Calculated properties

With CCSD(T)//ωB97X-D3(BJ), we obtain for the gas-phase ligand-exchange reaction MoO$_{2}$Br$_{2}$ + Al(CH$_{3}$)$_{3}$ → MoO$_{2}$(CH$_{3}$)Br + Al(CH$_{3}$)$_{2}$Br (remark: not checked against measurements) a reaction enthalpy at 298 K of -43.7 kJ/mol.
Calculations on the gas-phase addition MoO2Cl2 + Si2H6 → Mo(SiH3O)2Cl2 with ωB97M-V//ωB97X-D3(BJ) (remark: not checked against measurements) yield a reaction enthalpy at 298 K of -195.8 kJ/mol, a Gibbs energy of reaction at 100 °C and 1 bar of -145.2 kJ/mol, a Gibbs energy of reaction at 200 °C and 1 bar of -129.7 kJ/mol, a Gibbs energy of reaction at 300 °C and 1 bar of -114.1 kJ/mol and a Gibbs energy of reaction at 400 °C and 1 bar of -98.4 kJ/mol.
With r2SCAN+rVV10//PBE0-D3(BJ), we obtain for the gas-phase reaction cyclo[CH(SiCl3)CHCHCHCH] → cyclo[C(SiCl2)CHCHCHCH] + HCl (remark: not checked against measurements) a reaction enthalpy at 298 K of 289.7 kJ/mol.
With ωB97M-V//ωB97X-D3(BJ), we obtain for the gas-phase ligand-exchange reaction WCl$_{6}$ + SiH$_{2}$Cl$_{2}$ → WHCl$_{5}$ + SiHCl$_{3}$ (remark: not checked against measurements) a reaction enthalpy at 298 K of -27.7 kJ/mol, a Gibbs energy of reaction at 100 °C and 1 bar of -38.3 kJ/mol, a Gibbs energy of reaction at 200 °C and 1 bar of -41.3 kJ/mol, a Gibbs energy of reaction at 300 °C and 1 bar of -44.3 kJ/mol and a Gibbs energy of reaction at 400 °C and 1 bar of -47.3 kJ/mol.
With ωB97M(2)//PBE0-D3(BJ), we obtain for the gas-phase reaction CH3C(O)CHCCH2 → CH3CO + CH2CCH (remark: not checked against measurements) a reaction enthalpy at 298 K of 320.0 kJ/mol.
With PBE0-D3(BJ)//ωB97X-D3(BJ), we obtain for the gas-phase addition MoO2F2 + H2 → MoH(O)(OH)F2 (remark: not checked against measurements) a reaction enthalpy at 298 K of 45.5 kJ/mol.
With ωB97M-V//ωB97X-D3(BJ), we obtain for the addition MoO$_{2}$Cl$_{2}$(g) + SiH$_{4}$(g) → Mo(SiH$_{3}$O)(OH)Cl$_{2}$(g) (remark: not checked against measurements) a reaction enthalpy at 298 K of -93.7 kJ/mol, a Gibbs energy of reaction at 100 °C and 1 bar of -53.4 kJ/mol, a Gibbs energy of reaction at 200 °C and 1 bar of -41.8 kJ/mol, a Gibbs energy of reaction at 300 °C and 1 bar of -30.2 kJ/mol and a Gibbs energy of reaction at 400 °C and 1 bar of -18.8 kJ/mol.
Calculations on the gas-phase reaction IrCp(CO)2 + H2 → IrH(CO)2 + CpH with ωB97M(2)//PBE0-D3(BJ) (remark: not checked against measurements) yield a reaction enthalpy at 298 K of 235.5 kJ/mol.
With ωB97M(2)//PBE0-D3(BJ), we obtain for the gas-phase reaction HfCp2Me2 + NH3 → HfCp2Me(NH2) + CH4 (remark: not checked against measurements) a reaction enthalpy at 298 K of -108.9 kJ/mol.
Calculations on the gas-phase ligand exchange HfCl4 + SiH2Cl2 → HfHCl3 + SiHCl3 with CCSD(T)//ωB97X-D3(BJ) (remark: not checked against measurements) yield a reaction enthalpy at 298 K of 108.1 kJ/mol.
Calculations on the gas-phase reaction Hf(CH3)2Cp2 + SiCl(OSiH3)3 → Hf(CH3)Cp2Cl + Si(CH3)(OSiH3)3 (second reactant: a molecular model of a chloride; surface modeled: silica) with ωB97M-V//ωB97X-D3(BJ) (remark: not checked against measurements) yield a reaction enthalpy at 298 K of -114.7 kJ/mol, a Gibbs energy of reaction at 100 °C and 1 bar of -106.2 kJ/mol, a Gibbs energy of reaction at 200 °C and 1 bar of -104.5 kJ/mol, a Gibbs energy of reaction at 300 °C and 1 bar of -102.8 kJ/mol and a Gibbs energy of reaction at 400 °C and 1 bar of -101.1 kJ/mol.
With ωB97M(2)//PBE0-D3(BJ), we obtain for the gas-phase reaction CH3C(CH2)CCH → CH2CCCH + CH3 a reaction enthalpy at 298 K of 394.3 kJ/mol.